Task: estimate the LAK on r2SCAN geometries result for an O atom (bonded to 2 Ga and 2 Zn; 3.24 Å from the defect) at an O vacancy (charge 0; the missing O was bonded to 2 Ga and 1 Zn; nearest metals Zn at 1.4 Å, Ga at 1.6 Å, Ga at 2.6 Å, Ga at 3.2 Å and Zn at 3.5 Å) in a-InGaZnO<sub>4</sub> model prepared by cooling at 3 K/ps (remark: such values missed their lab check; a learned potential made the glass).
Answer: C_Q(¹⁷O) -2.53 MHz